Calculated properties

Within RPBE at r2SCAN's lattice, In on Ga's site next to interstitial H in beta-Ga2O3 (space group C2/m) (charge +1, at a 6-fold site of Ga, C1 symmetry) is found to have a bond length r(H–O) at the defect centre (80-site cell, one-point Brillouin-zone sampling) of 1.014 angstrom and a H···O separation between the defect's hydrogen atom and the nearest acceptor it points towards in the 80-site cell with a single k-point of 1.63 angstrom. The Ca_Hf–H_i pair in monoclinic hafnium dioxide (space group P21/c) (q = -1, point group C1) was studied in PBEsol at r2SCAN's lattice, where its hydrogen–oxygen bond distance in the defect center equals 1.024 angstrom and its d(H···O) from the defect H to the closest acceptor it faces equals 1.626 angstrom. The V_Hf–H_i pair in hafnium orthosilicate (space group I41/amd) (q = -3, point group C1) was studied in DFT-r2SCAN, where its hydrogen–oxygen bond distance in the defect center equals 0.975 angstrom, its d(H···O) from the defect H to the closest acceptor it faces equals 2.188 angstrom and its net integrated spin magnetization equals 0 Bohr magnetons. Within RPBE at r2SCAN's lattice, the S_O–H_i pair in wurtzite zinc(II) oxide (Cs-symmetric defect, net charge +1) (remark: further local modes may be missing) is found to have a hydrogen–oxygen bond distance in the defect center of 0.985 angstrom. The H_i–H_i pair in hexagonal lanthanum(III) oxide (charge +2, at a 4-fold site of O, C1 but nearly Cs symmetry) was studied in RPBE at r2SCAN's lattice, where its 2nd-shortest H-O bond distance at the defect site equals 0.997 angstrom, its hydrogen–oxygen contact distance to the closest acceptor in front of one of the two defect H atoms equals 1.68 angstrom, its shortest H–O bond length at the defect equals 0.996 angstrom and its H···O distance from the other of the defect's two H atoms to the nearest acceptor it faces equals 1.697 angstrom. Within DFT-r2SCAN, the point defect H_i in IGZO (space group P2/m) (Ga and Zn arranged in rows, +1 charge state, slightly distorted from Cs to C1 symmetry) is found to have a hydrogen–oxygen bond distance in the defect center of 0.970 angstrom, a d(H···O) from the defect H to the closest acceptor it faces of 2.103 angstrom and a net integrated spin magnetization of 0 Bohr magnetons. Within HSE06 at r2SCAN's lattice, interstitial H in monoclinic ZrO2 (space group P21/c) (charge +1, C1 symmetry) is found to have a hydrogen–oxygen bond distance in the defect center of 0.974 angstrom and a d(H···O) from the defect H to the closest acceptor it faces of 1.946 angstrom. The V_Mg–H_i pair in magnesia (space group Fm-3m) (defect charge -1, tetragonal C4v symmetry) was studied in HSE06 at r2SCAN's lattice, where its hydrogen–oxygen bond distance in the defect center equals 0.978 angstrom and its d(H···O) from the defect H to the closest acceptor it faces equals 2.442 angstrom.